First-principles data

Within HSE06, H_i near the SiO₂/Si₀.₇₅Ge₀.₂₅(110) interface, Si₀.₇₅Ge₀.₂₅ coherently strained to Si (d = 8.5 Å from interface 2 into Si₀.₇₅Ge₀.₂₅, q = +1: 2 Si neighbours, q = -1: 1 Si neighbours) (remark: one site in one model; shallow levels aren't counted) is found to have a most stable defect charge state with the Fermi energy at the valence-band maximum of Si₀.₇₅Ge₀.₂₅ of 1 e and a thermodynamically stable charge state at E_F = E_CBM in Si₀.₇₅Ge₀.₂₅ of -1 e.
Within TASK, the hydrogen interstitial (H_i) in the vicinity of the interface between HfO₂/SiO₂ and Si₀.₇₅Ge₀.₂₅(001) coherently strained to silicon (1.6 Å into the amorphous SiO2 from interface 4, the lower (001) face of Si0.75Ge0.25 against SiO2, bonded to 1 O at charge +1, bonded to 1 Si at charge -1) (remark: one site in one model; shallow levels aren't counted; probably a metastable form) is found to have a most stable defect charge state with the Fermi energy at the valence-band maximum of Si₀.₇₅Ge₀.₂₅ of 1 e and a thermodynamically stable charge state at E_F = E_CBM in Si₀.₇₅Ge₀.₂₅ of -1 e.
interstitial H near the interface of pseudomorphic Si on Si0.75Ge0.25(001) (1.3 Å into Si, measured from interface 1, 2 Si bonds (q = +1), 1 Si bonds (q = -1)) was studied in TASK (remark: one site in one model; shallow levels aren't counted), where its most stable defect charge state with the Fermi energy at the valence-band maximum of Si₀.₇₅Ge₀.₂₅ equals 1 e and its thermodynamically stable charge state at E_F = E_CBM in Si₀.₇₅Ge₀.₂₅ equals -1 e.